Simulation summary

| crystal | system | theory | remark | result |
|---|---|---|---|---|
| amorphous In-Ga-Zn oxide (In:Ga:Zn = 1:3:6) | O atom (neighbours Zn at 1.98 Å (which has 4 O), Zn at 2.03 Å (5 O), Zn at 2.05 Å (4 O), In at 2.18 Å (5 O)), defect-free, quenched sample 8, 1 eV broadening, energy scale calibrated to ZnO's measured peak | LAK with a full core hole on r2SCAN geometries | not checked against measurements; a learned potential made the glass | cross section at the 1st of 2 maxima in the O K-edge NEXAFS spectrum 1.08 Mb; O K-edge XAS intensity at the top of peak 2 of 2 (as a cross section) 0.74 Mb |
| W(110) with 0.9 Cl per nm² on its terrace | etch step *WO + *Cl → WOCl(g) (the W is an adatom, and takes Cl from the terrace), 1.13 nm² cell | rev-vdW-DF2//r2SCAN+rVV10 | not checked against measurements; a higher saddle may lie on the way; the saddle may be that of another motion | reaction barrier 0.20 eV; reverse barrier from the adsorbed products 0.75 eV |
| Br-modified Al(110) (2.2 Br nm⁻² added to the bare surface) | recoil ejection of AlBr from the surface, AlBr group with 7 Al–Al bonds to the solid and its Al at 2.31 Å below the outermost atom, launched as a whole along the outward normal, 0.90 nm² surface cell, T = 0 K | r2SCAN | - | average Al–Al bond distance to the substrate before the kick 2.83 Å; Al-Br bond length within the group before the kick 2.31 Å; initial net Bader charge of the group -0.11 e; Bader effective charge of the struck aluminum atom before momentum transfer 0.67 e; average Bader charge on the bonded Al neighbours prior to recoil 0.05 e |
| HCl/GeO2(110) (rutile, 3.7 molecules nm⁻² adsorbed on the clean surface) | removal of one surface atom as H2O(g), 1.07 nm² surface cell | rev-vdW-DF2//r2SCAN+rVV10 | not checked against measurements; an upper bound; sensitive to the slab's thickness | energy required for removal at the least strongly held site found, any ligands being taken from the surface 3.05 eV |
| silicon | C-Cr pair (C_Si–Cr_i), spin magnetic moments of 5 and 4 μB in charge states +1 and 0, respectively, metastable in charge state 0 | HISS | the pair isn't bound at some charges; a lower electronic state isn't ruled out; such values missed their lab check | vertical optical ionization energy, electron to the conduction band, initial charge state 0 0.08 eV; photon energy of vertical emission on hole capture at charge 0, if radiative 1.34 eV |
| surface reaction [CH3][N]1[Si]2[N]([CH3])[C]12[CH3]* → cyclo[C(CH3)N(CH3)SiN(CH3)]* on the (10-11) facet of Ru | - | optB88-vdW//rev-vdW-DF2 | the same calculation in rev-vdW-DF2 missed its lab check; a bond is so stretched that an adsorbate may be little more than its pieces; further bonds break past the saddle | energy barrier for the surface reaction from the adsorbed initial state 0.18 eV |
| amorphous oxide of In and Ga in the atomic ratio 1:5 | Ga atom (bonded to 4 O; 2.36 Å from the defect) at an O vacancy holding two H (charge 0; as two H on metals; the missing O was bonded to 1 In and 2 Ga; nearest metals Ga at 1.6 Å, Ga at 2.1 Å, In at 2.4 Å, Ga at 3.2 Å and Ga at 3.6 Å) | r2SCAN | such values missed their lab check; a learned potential made the glass | C_Q(⁷¹Ga) -17.5 MHz; EFG asymmetry parameter η 0.46 |
| reaction Si3H8* → SiH3SiH2* + SiH3* on Ru/Si-terminated CsCl-type RuSi(110) precovered with 7.2 Cl per nm² | surface cell area 0.97 nm² | RPBE//rev-vdW-DF2 | the surface itself rearranges; an adsorbate has partly split; the layer rearranges into a higher form than its reference, and a lower one may exist; only an estimate, as no saddle converged | Ea of the reverse step, with the products adsorbed apart as the reference 0.47 eV |
| β-Ga2O3:Ta (C2/m) with [Ta] = 3.2×10²¹ cm⁻³ (8.33% of the Ga sites) | q = 0 dopants repeated periodically, site bonded to 6 O, r2SCAN lattice constants of the undoped host, Cₛ site symmetry | r2SCAN | not checked against measurements; dopant states pin the Fermi level, so the carrier count is an estimate | spin–orbit coupling (SOC) contribution to the Fermi level position above the conduction band bottom for rigid-band filling of the pure host to the same electron density -0.001 eV |
| Zr(NMe2)4 adsorbed on hydroxylated bixbyite In2O3(111), with 3.4 bridging OH per nm² | intact molecule, surface coverage 0.56 nm^-2 | r2SCAN+rVV10 | not checked against measurements; at best metastable, as a reacted form is lower in r2SCAN+rVV10; a bond of the surface opens | electronic adsorption energy ΔE_ads, exothermic negative -2.30 eV |
| polar Pca2₁ phase of HfO2 with 12.5 cat.% Sc and compensating vacancies on 3.12% of O sites | film orientation (111), +2% biaxial strain, single quasi-random Hf28Sc4O62 supercell, lowest unconstrained path located for switching 32 formula units | HSE06 on r2SCAN+rVV10 geometries | - | calculated VBM–CBM gap (at the transition state) 5.37 eV |
| Ga(OH)2(H2O)-PH2 + H2O2 reaction in water (Ga–P bond oxidation, cluster model of GaP) | 3 additional explicit water molecules, 1 M etchant, stepwise oxidation | DLPNO-CCSD(T)/CBS//B3LYP-D4 plus ωB97M-V/SMD solvation | this method missed its lab check; the change with temperature is unreliable; the metal has fewer neighbors than in many solids, so may react far more easily than its film; the metal may hold too few waters; ωB97M-V's barriers on metals are below measured ones | log10(k_Eyring/s⁻¹) per bond at 80 °C with 1 mol/L etchant -1.2 |